With r²SCAN + SOC + Boltzmann transport with a constant mean free path, we obtain for MgRh6P4 in P-6m2 (r2SCAN structure) (remark: the same calculation in r2SCAN missed its lab check; the mean Hall coefficient's sign depends on the scattering that is assumed) an initial slope dρ_H/dB of the ordinary Hall resistivity for B ∥ a at 295 K (negative if electron-like) of -3.90 ×10⁻¹⁰ m³/C, an ordinary part of the weak-field Hall coefficient at 295 K for H//c (R_H < 0 if electron-like) of 6.79 ×10⁻¹⁰ m³/C and an ordinary Hall effect (OHE) coefficient averaged over orientations at 295 K (weak field, negative for electrons) of -0.337 ×10⁻¹⁰ m³/C.

Calculations on hexagonal Zr2Ni12P7 in P-6 (at the r2SCAN equilibrium geometry) with LAK + Boltzmann transport with a constant relaxation time (remark: the same calculation in r2SCAN missed its lab check on Hall coefficients for a constant mean free path; the mean Hall coefficient's sign depends on the scattering that is assumed; so anisotropic that a polycrystal's value can lie far from the mean) yield an initial slope dρ_H/dB of the ordinary Hall resistivity for B ∥ a at 295 K (negative if electron-like) of 5.19 ×10⁻¹⁰ m³/C, an ordinary part of the weak-field Hall coefficient at 295 K for H//c (R_H < 0 if electron-like) of -4.91 ×10⁻¹⁰ m³/C and an ordinary Hall effect (OHE) coefficient averaged over orientations at 295 K (weak field, negative for electrons) of 1.82 ×10⁻¹⁰ m³/C.

Calculations on antiperovskite La3AlC (at the r2SCAN equilibrium geometry) with PBEsol + Boltzmann transport with a constant relaxation time (remark: the same calculation in r2SCAN missed its lab check on Hall coefficients for a constant mean free path) yield an initial slope dρ_H/dB of the ordinary Hall resistivity at 295 K (negative if electron-like) of 5.59 ×10⁻¹⁰ m³/C.

Calculations on cubic Na3AgIn2 in Fd-3m (at the r2SCAN equilibrium geometry) with r²SCAN + SOC + Boltzmann transport with a constant mean free path (remark: the same calculation in r2SCAN missed its lab check; may not be converged) yield an initial slope dρ_H/dB of the ordinary Hall resistivity at 295 K (negative if electron-like) of 8.69 ×10⁻¹⁰ m³/C.

Calculations on orthorhombic BaAu2In2 in Pnma (after r2SCAN structural relaxation, unit cell with b < a < c) with HSE06 + Boltzmann transport with a constant mean free path (remark: the same calculation in r2SCAN missed its lab check; so anisotropic that a polycrystal's value can lie far from the mean) yield an initial slope dρ_H/dB of the ordinary Hall resistivity for B ∥ a at 295 K (negative if electron-like) of 0.567 ×10⁻¹⁰ m³/C, a low-field ordinary Hall constant at 295 K for a field applied along the b direction (positive if hole-like) of 6.02 ×10⁻¹⁰ m³/C, an ordinary part of the weak-field Hall coefficient at 295 K for H//c (R_H < 0 if electron-like) of 2.15 ×10⁻¹⁰ m³/C and an ordinary Hall effect (OHE) coefficient averaged over orientations at 295 K (weak field, negative for electrons) of 2.91 ×10⁻¹⁰ m³/C.

Calculations on tetragonal Ti2Ag in I4/mmm (at the r2SCAN equilibrium geometry) with LAK + Boltzmann transport with a constant relaxation time (remark: the same calculation in r2SCAN missed its lab check on Hall coefficients for a constant mean free path) yield an initial slope dρ_H/dB of the ordinary Hall resistivity for B ∥ a at 295 K (negative if electron-like) of 2.41 ×10⁻¹⁰ m³/C, an ordinary part of the weak-field Hall coefficient at 295 K for H//c (R_H < 0 if electron-like) of 2.07 ×10⁻¹⁰ m³/C and an ordinary Hall effect (OHE) coefficient averaged over orientations at 295 K (weak field, negative for electrons) of 2.29 ×10⁻¹⁰ m³/C.

With HSE06 + Boltzmann transport with a constant relaxation time, we obtain for cubic MgCu4Sn in F-43m (at the r2SCAN equilibrium geometry) (remark: the same calculation in r2SCAN missed its lab check on Hall coefficients for a constant mean free path; the mean Hall coefficient's sign depends on the scattering that is assumed) an initial slope dρ_H/dB of the ordinary Hall resistivity at 295 K (negative if electron-like) of -2.74 ×10⁻¹⁰ m³/C.

Calculations on hexagonal CaHgPb in P63/mmc (at the r2SCAN equilibrium geometry) with r²SCAN + SOC + Boltzmann transport with a constant relaxation time (remark: the same calculation in r2SCAN missed its lab check on Hall coefficients for a constant mean free path) yield an initial slope dρ_H/dB of the ordinary Hall resistivity for B ∥ a at 295 K (negative if electron-like) of -6.93 ×10⁻¹⁰ m³/C, an ordinary part of the weak-field Hall coefficient at 295 K for H//c (R_H < 0 if electron-like) of -10.7 ×10⁻¹⁰ m³/C and an ordinary Hall effect (OHE) coefficient averaged over orientations at 295 K (weak field, negative for electrons) of -8.19 ×10⁻¹⁰ m³/C.

With r²SCAN + SOC + Boltzmann transport with a constant mean free path, we obtain for tetragonal LuNi2Si2 in I4/mmm (at the r2SCAN equilibrium geometry) (remark: the same calculation in r2SCAN missed its lab check) an initial slope dρ_H/dB of the ordinary Hall resistivity for B ∥ a at 295 K (negative if electron-like) of 0.556 ×10⁻¹⁰ m³/C, an ordinary part of the weak-field Hall coefficient at 295 K for H//c (R_H < 0 if electron-like) of -0.669 ×10⁻¹⁰ m³/C and an ordinary Hall effect (OHE) coefficient averaged over orientations at 295 K (weak field, negative for electrons) of 0.147 ×10⁻¹⁰ m³/C.

Calculations on cubic Sc2Pd in Fd-3m (at the r2SCAN equilibrium geometry) with r²SCAN + Boltzmann transport with a constant relaxation time (remark: this method missed its lab check on Hall coefficients for a constant mean free path; it has a gap, or nearly one, in some functional, so may be no metal) yield an initial slope dρ_H/dB of the ordinary Hall resistivity at 295 K (negative if electron-like) of 3.81 ×10⁻¹⁰ m³/C.

Calculations on CeCo4B4-type YRh4B4 (at the r2SCAN equilibrium geometry) with r²SCAN + Boltzmann transport with a constant relaxation time (remark: this method missed its lab check on Hall coefficients for a constant mean free path) yield an initial slope dρ_H/dB of the ordinary Hall resistivity for B ∥ a at 295 K (negative if electron-like) of -0.654 ×10⁻¹⁰ m³/C, an ordinary part of the weak-field Hall coefficient at 295 K for H//c (R_H < 0 if electron-like) of -3.06 ×10⁻¹⁰ m³/C and an ordinary Hall effect (OHE) coefficient averaged over orientations at 295 K (weak field, negative for electrons) of -1.46 ×10⁻¹⁰ m³/C.

With HSE06 + Boltzmann transport with a constant mean free path, we obtain for o-ZrRuP (after r2SCAN structural relaxation, unit cell with b < a < c) (remark: the same calculation in r2SCAN missed its lab check) an initial slope dρ_H/dB of the ordinary Hall resistivity for B ∥ a at 295 K (negative if electron-like) of -1.33 ×10⁻¹⁰ m³/C, a low-field ordinary Hall constant at 295 K for a field applied along the b direction (positive if hole-like) of 0.869 ×10⁻¹⁰ m³/C, an ordinary part of the weak-field Hall coefficient at 295 K for H//c (R_H < 0 if electron-like) of -0.364 ×10⁻¹⁰ m³/C and an ordinary Hall effect (OHE) coefficient averaged over orientations at 295 K (weak field, negative for electrons) of -0.275 ×10⁻¹⁰ m³/C.